Compound, Space group, System, Theory, Remark, Substitution energy [eV]
TaWS3Te, P3m1, "Sb substituting for Ta, 1 in 4", SevenNet-0 (machine-learned potential), doubtful: it includes the strain energy of another functional's geometry, 3.7
rock-salt ZrC, No. 225, "Bi atom occupying a Zr lattice site, 1/16 substitution", PET-OMat-S (machine-learned potential), -, 7.2